Computed values

Formula & Symmetry & Functional & Remark & Formation energy [eV/atom] \\
\hline
Bi$_3$SbO$_2$Te$_4$ & Cm, #8 & r2SCAN+D3(BJ)-ATM & doubtful: it includes the strain energy of another functional's geometry & -0.49 \\
LaAuZn$_3$ & I4mm, #107 & r²SCAN & - & -0.50 \\
CaZrTiPt2 & I-4m2 & SCAN+rVV10 & - & -1.03 \\
MgZnY & P-62m, #189 & DFT-LDA & - & -0.11 \\